| Crystal | Symmetry | Case | Theory | Remark | Result |
|---|---|---|---|---|---|
| Mo2N | I41/amd | Zn migration by the interstitial mechanism | DFT-r2SCAN | - | Bader charge on Zn at the saddle point -0.45 e; local magnetic moment on Zn in the transition state 0 μ_B; relaxation volume ΔV_rel at the transition state 20.8 Å³; minimum Zn-Mo distance at the transition state 2.33 angstrom; minimum Zn-N distance at the transition state 2.89 angstrom |
| ZrO2(-111) (monoclinic, fluorinated surface, 18.0 F/nm²) | - | reaction ZrH3* + F* → Zr vacancy + ZrH3F(g) at a top Zr atom (originally bonded to 6 F; already out on the surface, 6.4 Å from its lattice site), in a rebuilt form of the surface, 1.33 nm² cell | ωB97M-V//r2SCAN+rVV10 | not checked against measurements; includes a rearrangement of the surface; the surface has many rebuilt forms, and lower ones may exist; the surface is metastable, as it has a lower form | ΔE_des of the etch product 3.62 eV |
| zinc-blende Si0.5Ge0.5 | - | gold at the silicon position (Au_Si), an ordered alloy, charge +1, spin 1, about C1 symmetry, nucleus: Ge with 3 Si at 2.39 to 2.40 Å and 1 Au at 2.50 Å, 2.5 Å from the atom with the most spin | DD-PBE0 on HSE06 geometries | the ground state is unsure; the isotropic part lacks core polarization | ⁷³Ge Fermi contact hyperfine interaction -16.2 MHz; b(⁷³Ge) (hyperfine tensor with A∥ = a + 2b) -5.98 MHz |
| reaction 1/2 [Cu(Me-amd)]2(g) + HCOOH(g) → Cu(s) + HMe-amd(g) + CO2(g) + 1/2 H2(g) | - | HMe-amd: N,N'-dimethylacetamidine, Me-amd: N,N'-dimethylacetamidinate | CCSD(T) with measured sublimation enthalpies | - | ΔH_298K for the reaction -0.31 eV |
| free-standing (001) slab of polar orthorhombic (Pca21) ZrO2 with 6 cation layers | - | polar axis c, 1×2 cell, with 2 × (OH⁻ added on the positive face and H⁺ added on the negative face), doped with 1 Ca for Zr and 1 O vacancy per 53 Å² cell, dopants in the outermost cation layer at the polarization's positive face | PBEsol on r2SCAN+rVV10 geometries | not checked against measurements; the doped film is only metastable | incorporation energy per Ca dopant from rocksalt CaO, with monoclinic ZrO2 as by-product -0.552 eV per Ca |
| α-quartz SiO2 | - | complex of tin at the silicon position and a sodium interstitial (Sn_Si–Na_i), in its lowest form at each charge | DFT-r2SCAN | depends on the cell's size; not checked against measurements | defect relaxation volume for q = 0 41.8 Å³ |
| first transition state in the aqueous cleavage of the Ti-N bond of Ti(OH)3-NHTi(OH)3 (a cluster model of the oxidised surface of a nitride of Ti) by Cl⁻ | - | 3 further explicit waters, etchant at 1 mol/L, a path on which the metal first binds the new group; at this point: Ti-Cl forms | ωB97M-V/SMD//B3LYP-D4 | - | Ti-N Wiberg bond order (bond to the leaving group) 0.53; Ti-Cl Wiberg bond order (forming bond) 0.03 |
| interstitial O in amorphous In-Ga-Zn oxide (In:Ga:Zn = 3:1:1) | - | at a site where it rests at charge 0 as a peroxide ion, with O bonded to Zn at 1.97 Å, Ga at 2.04 Å, and O bonded to In at 2.09 Å, In at 2.19 Å, Fermi level at the conduction band minimum, against ½O2 | HSE06 (relaxed in HSE06) | a learned potential made the glass; not checked against measurements, and a related check on crystals missed; one site in one model; includes a lasting rearrangement of the glass | formation energy at charge -1 0.88 eV; formation energy at charge -2 -0.39 eV |
| amorphous Si3N4 surface terminated with 4.3 NH2 and 4.3 NH per nm² | - | etch step (*N)2(*NH)Si(OH) + H2O(g) → (*N)2Si(OH)2···*NH2 (H2O adding across the Si-N back bond (to *NH)), at the Si that starts bonded to O at 1.64, N at 1.71, N at 1.79 and N at 1.86 Å, 1.16 nm² cell | HSE06-D3(BJ)//r2SCAN+rVV10 | one patch of a glass that a learned potential made; one site of one small amorphous model; other bonds change too; the surface is metastable, as it has a lower form | calculated electronic gap of the thin slab model at the TS geometry, counting surface states 4.53 eV |
| BaSnO3 | #221 | cubic perovskite structure, in tension along [111], other stresses relaxed | DFT-PBEsol | past the first instability in r2SCAN | true tensile stress at 27.5% strain 33.8 GPa; true tensile stress at 30% strain 34.8 GPa; true tensile stress at 32.5% strain 35.2 GPa; true tensile stress at 35% strain 34.8 GPa; true tensile stress at 37.5% strain 34.0 GPa |
| bare cubic TaN(100), distorted | - | surface Ta atom (bonded to 5 N, and to N of the adsorbate; 0.4 Å below the adsorbate-free surface's top heavy atom; one of 2 alike) beside intact adsorbed W(NtBu)2(NMe2)2, coverage 0.65 per nm² | r2SCAN on r2SCAN+rVV10 geometries | the thin slab distorts; the surface is metastable, as it has a lower form; at best metastable, as a reacted form is lower; a bond of the surface opens | Bader atomic charge q(Ta) in the electronic ground state 1.71 e; final-state partial charge on Ta from Bader analysis, including the charge of the core hole 1.19 e |
| B2H6 on fluorinated rutile TiO2(110) (5.2 terminal F and 5.2 bridging F per nm²) | - | coverage 0.87 per nm², intact | RPBE-D3//r2SCAN+rVV10 | not checked against measurements; depends on the slab's thickness; the surface is metastable, as it has a lower form; at best metastable, as a reacted form is lower in r2SCAN+rVV10 | adsorption energy E_ads (negative = exothermic) -0.22 eV |
| WS2 | #194 | 2H polytype, in tension along [0001], other stresses relaxed | r2SCAN+rVV10 | - | gap between the layers (at 0% tensile strain) 3.117 Å; gap between the layers (at 1% tensile strain) 3.177 Å; gap between the layers (at 2.5% tensile strain) 3.268 Å; gap between the layers (at 5% tensile strain) 3.421 Å; gap between the layers (at 7.5% tensile strain) 3.575 Å; gap between the layers (at 8.8% tensile strain) 3.653 Å |
| one Ar atom on free-standing graphene with a trivacancy | - | at the transition state for passing through | r2SCAN+rVV10 | - | maximum guest harmonic frequency in the rigid-sheet approximation 504 cm^-1; guest harmonic frequency ω (mode 2 in descending order, sheet held rigid) 315 cm^-1; imaginary frequency νi of the reaction-coordinate mode (fixed membrane) 162 cm^-1 |
| bare Al(111) | - | reaction Cl* + H* → HCl (ligand's removal by adsorbed hydrogen; following HCl → Cl* + H*), 1.10 nm² cell | rev-vdW-DF2//r2SCAN+rVV10 | not checked against measurements | activation energy 1.16 eV; barrier for the back reaction of the adsorbed products 0.20 eV |
| Ru | P63/mmc | Mg-O pair (Mg on Ru's site and interstitial O), 96-site supercell, 1.84 Å apart, sharing no host neighbours, O beside 3 Ru | DFT-r2SCAN | - | minimum O-Ru distance 1.90 angstrom |
| amorphous In-Ga-Zn-O (In:Ga:Zn = 5:1:3) | - | random O atom, defect-free | r2SCAN with a full core hole | such values missed their lab check; a learned potential made the glass | mean O K-edge onset energy of the 5 sites coordinated by 2 In and 1 Zn (at a cross section of 0.25 Mb, 1 eV broadening, aligned to the experimental ZnO peak) 531.26 eV; mean O K-edge onset energy of the 10 sites coordinated by 2 In and 2 Zn (at a cross section of 0.25 Mb, 1 eV broadening, aligned to the experimental ZnO peak) 531.73 eV; mean O K-edge onset energy of the 8 sites coordinated by 3 In and 1 Zn (at a cross section of 0.25 Mb, 1 eV broadening, aligned to the experimental ZnO peak) 531.61 eV; arithmetic mean of the oxygen K-edge onsets of the 3 sites with bonds to 1 indium, 1 gallium and 2 zinc atoms (defined at 0.25 Mb, 1 eV spectral broadening, energy axis calibrated with the measured ZnO peak) 532.12 eV; mean O K-edge onset energy of the 3 sites coordinated by 1 In and 3 Zn (at a cross section of 0.25 Mb, 1 eV broadening, aligned to the experimental ZnO peak) 531.88 eV |
| NH adsorbed on Al/Ru-terminated RuAl(110) | - | - | rev-vdW-DF2 | - | shortest N–Al bond length between adsorbate and surface 1.88 angstrom; shortest N–Ru bond length between adsorbate and surface 2.03 angstrom; length of the N–H bond in the adsorbed state 1.03 angstrom |
| pristine TiN(100) | - | ordered monolayer of the carboxylic acid C7H5F9O2 (R-COOH → RCOO* + ½ H2, R = 1H,1H,2H,2H-perfluorohexyl) | rev-vdW-DF2 | not checked against measurements; a small difference, which magnifies errors | ΔE_rxn per additional molecule for a coverage change from 2.80 to 3.20 nm⁻² (exothermic if negative) -2.8 eV; ΔE_rxn per additional molecule for a coverage change from 3.20 to 3.74 nm⁻² (exothermic if negative) -2.6 eV |
| B1-phase AlN with Li occupying 2.08% and Si occupying 4.17% of cation sites | - | stress-free, one quasi-random Al45Si2LiN48 cell | r2SCAN+rVV10 | not checked against measurements | a lattice parameter 4.030 angstrom |
| homogeneous gas-phase protolytic reaction between VOCl3 and H2O2 producing VO(OOH)Cl2 and HCl | - | - | ωB97M-V//ωB97X-D3(BJ) | - | Eckart tunnelling correction κ for the highest-energy TS at 100 °C 1.6; Eckart tunnelling correction κ for the highest-energy TS at 200 °C 1.3; Eckart tunnelling correction κ for the highest-energy TS at 300 °C 1.2; Eckart tunnelling correction κ for the highest-energy TS at 400 °C 1.2 |
| wet-etch step in which H3PO4 in water breaks the Sc-O bond of the Sc2O3 cluster model ScF2(H2O)-OSc(OH)2(H2O) | - | 3 further explicit waters, etchant at 1 mol/L, an alternative to the lowest path found, a path on which the metal first binds the new group | ωB97M-V/SMD//B3LYP-D4 | this method missed its lab check; the metal has fewer neighbors than in many solids, so may react far more easily than its film; the metal may hold too few waters; ωB97M-V's barriers on metals are below measured ones; forms with a further bridge, which can be much lower, were left out | free energy of activation ΔG_act (25 °C, max. rise from reactants or any prior minimum) 52.1 kJ mol⁻¹ |
| bare monoclinic-phase HfO2 (001) substrate | - | C atom (in C4H10AlO; bonded to 3 H and C; one of 2 alike) of reacted AlMe2(OiPr) (split into C4H10AlO (on Hf and O) and CH3 (on Hf)), coverage 0.95 per nm² | HSE06 ΔSCF on r2SCAN+rVV10 geometries | not checked against measurements; the surface is metastable, as it has a lower form; other products may be lower | C 1s binding energy minus that of C bonded to 3 H and one C in gaseous AlMe2(OiPr) 0.01 eV |
| ZrSiO4 in non-crystalline form | - | one H2O molecule, at one cell's bottleneck, in a ring of 4 Zr, 2 Si and 6 O atoms, centred 2.03 Å from the nearest atom of the undisturbed glass, closest contact H to O 1.63 Å | r2SCAN on r2SCAN+rVV10 geometries | not checked against measurements; a learned potential made the glass; for the intact gas, which may also react with the glass; a lower path may be missing | overall permeation barrier along the optimal minimum-energy path (MEP) through the glass, referenced to the isolated gas species 1.09 eV; Ea for diffusion (highest transition state on the easiest route through the glass vs. the most stable site) 2.24 eV |
| corundum (Al2O3) | - | silver interstitial (Ag_i), charge +2, spin 1/2, about Ci symmetry, nucleus: Al with 6 O at 1.82 to 1.99 Å, 3.71 Å from the atom with the most spin, mean of 2 alike | DFT-HSE06 | the isotropic part lacks core polarization | smallest-magnitude principal value of the ²⁷Al hyperfine tensor 0.73 MHz; principal ²⁷Al hyperfine coupling of second-largest magnitude 0.84 MHz; ²⁷Al principal hyperfine constant Aii (largest in magnitude) 3.52 MHz |
| Si(100)-(2×1):F with one F on each dimer atom | - | etch step (*Si)2(*SiF)SiF + F(g) → (*Si)(*SiF)SiF2 + *Si• (F• breaking the Si-Si back bond; biaxially strained by -2%), 1.14 nm² cell | RPBE//r2SCAN+rVV10 | not checked against measurements; its electronic state is in doubt | energy of the product relative to the separated reactants -3.45 eV; E_rxn at the lowest-energy site found, separated reactants → product -3.38 eV |
| formation of solid cobalt from Co(CH2CHCH2)(CO)3(g) and 3 O3(g) with release of 6 CO2(g) and 5/2 H2(g) | - | - | optB88-vdW//rev-vdW-DF2 | this method missed its lab check, putting depositions too far uphill | reaction energy without zero-point or thermal corrections -23.06 eV; reaction Gibbs energy at 200 °C with all gaseous species at partial pressures of 1 bar -25.76 eV; reaction Gibbs energy at 300 °C with all gaseous species at partial pressures of 1 bar -26.27 eV; reaction Gibbs energy at 400 °C with all gaseous species at partial pressures of 1 bar -26.77 eV |
| 2H-MoS2 | - | complex of carbon at the sulfur position and carbon at the sulfur position (C_S–C_S), 2H polytype, at the measured lattice, charge -1, D3h symmetry, local vibrational mode: the highest of 5, shared by the defect's C and C | DFT-r2SCAN | - | harmonic vibrational frequency 710 cm^-1; harmonic frequency with both ¹²C atoms of the defect replaced by ¹³C 684 cm^-1 |
| bare WO3(001) in the monoclinic phase | - | reaction InMe3 → InMe2* + Me* (dissociative adsorption), 1.08 nm² cell | r2SCAN+rVV10 | the saddle covers only a later part of the step | ZPVE correction to the barrier height, referenced to the path's starting point -0.02 eV; zero-point vibrational energy (ZPVE) correction to the TS energy, relative to the separated reactants 0.04 eV |
| enolic acetylacetone molecule adsorbed on a clean InAs(110) slab | - | coverage 0.64 per nm², intact | r2SCAN+rVV10 | - | adsorption-induced deformation energy of the surface 0.07 eV; deformation energy of the adsorbate 0.05 eV; adsorbate-surface interaction energy E_int at the adsorbed geometry -1.17 eV; non-local van der Waals contribution to the adsorption energy -0.36 eV |
| polar orthorhombic (Pca21) ZrO2 with Mg on 6.25% of the cation sites and Nb on 12.5% of the cation sites | - | stress-free, one quasi-random Zr26Nb4Mg2O64 cell | DFT-HSE06 | - | orientationally averaged static dielectric constant, clamped cell 27.5; κ along the long axis a (static, fixed strain) 22.3; εb at fixed strain (static) 29.6; static dielectric constant parallel to the polarization axis c at constant strain 30.5 |
| hydrolytic breaking of the Si-Si bond by aqueous acid (H3O⁺) in silicon modeled as the cluster SiH(SiH3)F-SiH3 | - | 3 further explicit waters, etchant at 1 mol/L, associative path | ωB97M-V/SMD//B3LYP-D4 | this method missed its lab check; probably too high, as the hydronium must stay beside the bond | free energy of activation ΔG_act (25 °C, max. rise from reactants or any prior minimum) 157.8 kJ mol⁻¹; per-bond log10 TST rate (rate in s⁻¹) for 1 M etchant at T = 25 °C -14.8; per-bond log_10(k_TST/L mol⁻¹ s⁻¹) at 25 °C in the dilute limit -14.8 |